Calculated properties

BaCu2SnS4 in P3121 was studied in a calculation of effective masses (r2SCAN on HSE06's structure, without spin-orbit coupling), where its magnitude of the exchange splitting of the conduction band edge equals 0.00 eV, its energy separation to the next conduction band at the CBM equals 0.96 eV, its smallest separation ΔE_min to the next band for near-edge hole states equals 0.00 eV, its smallest principal effective mass of holes equals 0.89 mₑ, its highest hole effective mass in any crystal direction equals 5.93 mₑ and its magnitude of the exchange splitting of the valence band edge equals 0.00 eV. Within r2SCAN, HfSnTe4 in Cmc21 is found to have a magnitude of the exchange splitting of the conduction band edge of 0.00 eV, an energy separation to the next conduction band at the CBM of 0.00 eV, a smallest separation ΔE_min to the next band for near-edge hole states of 0.37 eV, a smallest principal effective mass of holes of 0.21 mₑ, a highest hole effective mass in any crystal direction of 0.83 mₑ and a magnitude of the exchange splitting of the valence band edge of 0.00 eV. HgGa2S2 in R-3m was studied in r2SCAN, where its magnitude of the exchange splitting of the conduction band edge equals 0.00 eV, its energy separation to the next conduction band at the CBM equals 0.35 eV, its smallest separation ΔE_min to the next band for near-edge hole states equals 2.13 eV, its smallest principal effective mass of holes equals 0.66 mₑ, its highest hole effective mass in any crystal direction equals 15.42 mₑ and its magnitude of the exchange splitting of the valence band edge equals 0.00 eV. Within a calculation of effective masses (r2SCAN on HSE06's structure, without spin-orbit coupling), Zn4SeS3 in R3m is found to have a magnitude of the exchange splitting of the conduction band edge of 0.00 eV, an energy separation to the next conduction band at the CBM of 1.14 eV, a smallest separation ΔE_min to the next band for near-edge hole states of 0.00 eV, a smallest principal effective mass of holes of 0.62 mₑ, a highest hole effective mass in any crystal direction of 32.11 mₑ and a magnitude of the exchange splitting of the valence band edge of 0.00 eV. Pb3(BO3)2 in C2/m was studied in r2SCAN, where its magnitude of the exchange splitting of the conduction band edge equals 0.00 eV, its energy separation to the next conduction band at the CBM equals 0.71 eV, its smallest separation ΔE_min to the next band for near-edge hole states equals 0.48 eV, its smallest principal effective mass of holes equals 0.62 mₑ, its highest hole effective mass in any crystal direction equals 5.46 mₑ and its magnitude of the exchange splitting of the valence band edge equals 0.00 eV. Bi2Ge2Se5 in P-3m1 was studied in r2SCAN, where its magnitude of the exchange splitting of the conduction band edge equals 0.00 eV, its energy separation to the next conduction band at the CBM equals 0.68 eV, its smallest separation ΔE_min to the next band for near-edge hole states equals 0.54 eV, its smallest principal effective mass of holes equals 0.13 mₑ, its highest hole effective mass in any crystal direction equals 0.35 mₑ and its magnitude of the exchange splitting of the valence band edge equals 0.00 eV. Within a calculation of effective masses (r2SCAN on HSE06's structure, without spin-orbit coupling), Cu3PS4 in Pmn21 is found to have a magnitude of the exchange splitting of the conduction band edge of 0.00 eV, an energy separation to the next conduction band at the CBM of 0.38 eV, a smallest separation ΔE_min to the next band for near-edge hole states of 0.00 eV, a smallest principal effective mass of holes of 0.77 mₑ, a highest hole effective mass in any crystal direction of 1.54 mₑ and a magnitude of the exchange splitting of the valence band edge of 0.00 eV.